We ran r2SCAN with HSE06's shift on a-Ge38S62 (remark: a learned potential made the glass; this method failed a lab check: Tauc gap, between like materials) and found that its computed optical band gap E_g from the Tauc plot is 2.16 eV.
We ran r2SCAN with HSE06's shift on a-Al0.67B0.2Si0.13O1.565 (remark: a learned potential made the glass) and found that its computed optical band gap E_g from the Tauc plot is 6.11 eV and its n at 633 nm is 1.613.